DFT-PBEsol run on Sc6GaN7 (I4/mmm) finished: heat of formation = -1.8 eV atom⁻¹
DFT-HSE06 run on trigonal Sn2AuCo (P-3m1) finished: heat of formation = 0.0 eV atom⁻¹
DFT-PBEsol run on monoclinic Cu2Ac2O5 (C2/m) finished: heat of formation = -2.2 eV atom⁻¹
SevenNet-0 (machine-learned potential) run on Rb2NaRuF6 (Fm-3m) finished: heat of formation = -2.4 eV atom⁻¹
PET-MAD-S 1.6 (machine-learned potential) run on tetragonal Ru3Ti2Zr (P4/mmm) finished: heat of formation = -0.8 eV atom⁻¹
r2SCAN+SOC run on orthorhombic Sc2SiSe (Cmcm) finished: heat of formation = -1.4 eV atom⁻¹
MACE-MPA-0 (machine-learned potential) run on tetragonal In4RhIr3 (I4/mmm) finished: heat of formation = -0.2 eV atom⁻¹
DFT-r2SCAN run on monoclinic Pb4SSe3 (P2_1/m) finished: heat of formation = -0.7 eV atom⁻¹
BLYP run on monoclinic RuOsNa2F12 (C2) (remark: doubtful: it includes the strain energy of another functional's geometry) finished: heat of formation = -2.3 eV atom⁻¹
DFT-PBEsol run on cubic Pt2Mo3N (P4_132) finished: heat of formation = -0.5 eV atom⁻¹
DFT-HSE06 run on Fr2RbLuF6 (Fm-3m) finished: heat of formation = -3.4 eV atom⁻¹
r2SCAN+rVV10 run on hexagonal In6AuNiPt4La6 (P-62m) finished: heat of formation = -1.0 eV atom⁻¹
r2SCAN+rVV10 run on NbMo3Se4Te4 (P3m1) (remark: doubtful: it includes the strain energy of another functional's geometry) finished: heat of formation = -0.5 eV atom⁻¹
DFT-HSE06 run on orthorhombic ZrCu3NaSe2S2 (Cmm2) finished: heat of formation = -0.9 eV atom⁻¹
DFT (LDA) run on In3Sn3GaBi (Pmm2) (remark: doubtful: it includes the strain energy of another functional's geometry) finished: heat of formation = 0.0 eV atom⁻¹
DFT-r2SCAN run on tetragonal PtFe2B2 (P4/mbm) finished: heat of formation = -0.1 eV atom⁻¹
SevenNet-l3i5 (machine-learned potential) run on Sc3CuZn2CdSi2 (Amm2) finished: heat of formation = -0.5 eV atom⁻¹
OFR2 run on monoclinic Ge2SbTe4 (C2/m) (remark: doubtful: it includes the strain energy of another functional's geometry) finished: heat of formation = 0.0 eV atom⁻¹
DFT (LDA) run on monoclinic HgZnMg2Se4 (Cm) (remark: doubtful: it includes the strain energy of another functional's geometry) finished: heat of formation = -0.8 eV atom⁻¹
BEEF-vdW run on hexagonal GaBa (P6_3/mmc) (remark: doubtful: it includes the strain energy of another functional's geometry) finished: heat of formation = -0.3 eV atom⁻¹
SOGGA run on orthorhombic Ag7ZnLa2 (Amm2) finished: heat of formation = -0.1 eV atom⁻¹
DFT-r2SCAN run on IrPt3B8 (Fmm2) finished: heat of formation = 0.1 eV atom⁻¹
DFT-HSE06 run on orthorhombic VCa2O4 (Pbam) finished: heat of formation = -2.9 eV atom⁻¹
SCAN+rVV10 run on BaCuPS4 (I-4) (remark: doubtful: it includes the strain energy of another functional's geometry) finished: heat of formation = -1.0 eV atom⁻¹
HSE06+D3(BJ) run on trigonal Ni3IrSe8 (P-3m1) (remark: doubtful: it includes the strain energy of another functional's geometry) finished: heat of formation = -0.4 eV atom⁻¹
r2SCAN+rVV10 run on monoclinic NbTiGe2Si2 (C2) (remark: doubtful: it includes the strain energy of another functional's geometry) finished: heat of formation = -0.4 eV atom⁻¹
OFR2 run on orthorhombic In4PAs3 (Pmn2_1) (remark: doubtful: it includes the strain energy of another functional's geometry) finished: heat of formation = -0.3 eV atom⁻¹
PET-OMat-S (machine-learned potential) run on Ru2IrCo2 (R3m) finished: heat of formation = 0.1 eV atom⁻¹
DFT-HSE06 run on MgSnBi2 (I-42d) finished: heat of formation = -0.1 eV atom⁻¹
DFT-PBEsol run on Ti5AlSn2 (I4/mcm) finished: heat of formation = -0.4 eV atom⁻¹
DFT-PBEsol run on monoclinic Au5Ta (C2/m) finished: heat of formation = 0.0 eV atom⁻¹
DFT-r2SCAN run on monoclinic Y5LaSb6 (C2/m) finished: heat of formation = -1.4 eV atom⁻¹